First-principles data

hexagonal GaVC2 in P6_3mc | RPBE | calculated lowest direct band-gap energy E_dir 0.831 eV
monoclinic ordered Cd0.5Hg0.5S in Cm, +1% [100] uniaxial strain, lateral dimensions fixed | DFT-r2SCAN | calculated electronic band gap 0.62 eV
trigonal Hf2Mo in P-3m1, pressurized to 1 GPa | PET-OMat-S (machine-learned potential) | atomic volume 20.2 Å³ per atom
RuCo4Si10 in C2/m, -0.75% uniaxial strain along [010] | DFT-PBE | lattice parameter a 12.27 Å | cell parameter along the b axis 3.781 Å | lattice constant c 9.240 Å | crystallographic density Dx 5.192 g/cm^3 | mean nearest-neighbour (NN) spacing 2.307 Å | shortest Co nearest-neighbour distance 2.278 Å
tetragonal ordered ZrGe0.5Si0.5O4 in I-4 | DFT-PBE (remark: doubtful) | effective mass of electrons 1.37 m0
monoclinic In2Al2BAs5 in Cm, ε_biax = -2% in the (001) plane | DFT-PBEsol | lattice parameter a 20.43 Å | cell parameter along the b axis 3.886 Å | lattice constant c 5.790 Å | crystallographic density Dx 5.017 g/cm^3 | mean nearest-neighbour (NN) spacing 2.330 Å | shortest As nearest-neighbour distance 2.071 Å
La4BiSb in Cmmm | DFT-PBE | crystallographic density Dx 7.277 g/cm^3 | mean nearest-neighbour (NN) spacing 3.302 Å | lattice parameter a 6.642 Å | cell parameter along the b axis 18.34 Å | lattice constant c 6.642 Å
WC-type TaN, ε_biax = -1.2% in the (0001) plane | WC+SOC | DOS at the Fermi level 0.022 states/eV per atom
cubic KAlZr2O6 in Fm-3m | MACE-MPA-0 (machine-learned potential) | Debye temperature (elastic) 515.7 K
InGaSeTe in R3m | PBE+D3(BJ) (remark: without LO-TO splitting) | highest phonon wavenumber at q = 0 (without LO–TO splitting) 250 cm-1
trigonal PtRhNiAl3 in P3m1 | vdW-DF-C09 | DOS within ~0.2 eV of EF 0.514 states/eV per atom
monoclinic SiO2 in Cc, pressurized to 2 GPa | PBE+D3(BJ) | calculated electronic band gap 5.84 eV [experimental value: SiO2 (phase not stated) at ambient pressure: band gap = 9.0 eV (indirect)]